According to r2SCAN on r2SCAN+rVV10 geometries, a surface Co atom (bonded to 9 Co, and to Ru of the adsorbate; 0.1 Å below the adsorbate-free surface's top heavy atom) beside the adsorbed product of the step Ru(dmbd)(CO)3 → Ru(dmbd)(CO)2* + CO* (dmbd = 2,3-dimethylbutadiene) on clean Co(0001) (coverage 1.19 per nm²) (remark: the product may have lower forms) has a ground-state QTAIM charge of Co of -0.05 e, a Bader charge on Co in the core-hole state, including the charge of the hole of -0.17 e, a local spin magnetic moment on Co in the ground state of 1.83 μB and a spin magnetic moment localised on the cobalt site with the core-level vacancy present of 0.47 μB.